When TaTiNbW$_{4}$Cr (R-3m) (R-3m site ordering, fraction of unlike pairs = 0%) is calculated with HSE06, the density of states within about 0.4 eV of the Fermi level is 0.646 states/eV per atom. We ran HSE06 on Y2NbVO8 (I-4m2) (+1% biaxial strain in the (110) plane) and found that its strain normal to the (110) plane is -1.250 %. When Zn$_{6}$CAs$_{2}$ (P-31m) (pressurized to 10 GPa) is calculated with MACE-MPA-0 (machine-learned potential), the volume is 15.8 Å³/atom. When BaNpO3 (Pm-3m) is calculated with PBEsol+U (remark: doubtful), the elastic constant C44 is 39.40 GPa, the Poisson's ratio (Hill average) is 0.334, the longitudinal speed of sound in a polycrystal is 4.647 km/s, the transverse speed of sound in a polycrystal is 2.319 km/s and the elastic Debye temperature is 300.4 K. We ran PBEsol on Cr$_{2}$ZrTi$_{2}$CN$_{4}$ (Imm2) and found that its volume is 9.6 Å³/atom. When TiMo$_{3}$Se$_{6}$Te$_{2}$ (Imm2) (pressurized to 4 GPa) is calculated with r2SCAN+D3(BJ), the density of states within about 0.4 eV of the Fermi level is 0.382 states/eV per atom. When Zn$_{2}$SeO (P-4m2) is calculated with MACE-MPA-0 (machine-learned potential), the volume is 17.1 Å³/atom. When CaYSe2 (P4/mmm) is calculated with r2SCAN, the lattice constant a is 4.117 Å, the lattice constant c is 5.829 Å, the density is 4.822 g/cm³ and the mean distance to the nearest neighbour is 2.911 Å. We ran LDA on Sn7S3SeTe3 (R3m) (remark: doubtful: it includes the strain energy of another functional's geometry) and found that its energy of formation is -0.45 eV/atom. When the Lu-Ir-Al compound LuIrAl (P-62m) (-3.6% biaxial strain parallel to (0001)) is calculated with PET-OMAD-S (machine-learned potential), the volume is 17.4 Å³/atom. We ran r2SCAN+rVV10 on the nickel vanadium oxide Ni$_{2}$V$_{2}$O$_{7}$ (C2/c) (remark: not the ground state) and found that its energy of formation is -2.06 eV/atom. When VPt3 (Pm-3m) is calculated with PBEsol+DMFT, the largest lasting moment of a d shell in the paramagnet is 1.346 μB, the largest instantaneous moment of a d shell is 2.216 μB and the mass enhancement of the quasiparticles is 2.092. We ran r2SCAN+D3(BJ) on trigonal Se (P3$_{1}$21) (under uniaxial strain of +4.5% in the [11-20] direction) and found that its mean electron mass is 0.24 m_e. We ran r2SCAN on PbMg$_{4}$Se$_{2}$Te$_{3}$ (I-4m2) and found that its energy of formation is -1.02 eV/atom. When SrMgSCl$_{2}$ (P2/m) is calculated with rVV10, the lowest optical phonon at the zone centre (negative if imaginary) is 58.23 cm⁻¹. When Cs$_{2}$MoBr$_{5}$I (I4mm) (-1.5% biaxial strain parallel to (001)) is calculated with HSE06, the net moment is 0.22 μB/atom.